Computed values

r2SCAN+rVV10 gives one H2O molecule on free-standing pristine monolayer InSe (in its well within the opening) (remark: an electronic state is unsure) a longest O-H bond length in the molecule of 0.988 Å, a pore dilation (average lateral displacement of the closest sheet atoms away from the guest species) of 0.13 Å, a maximum atomic displacement Δr_max within the membrane of 0.30 Å and a net spin magnetisation of 0.00 Bohr magnetons.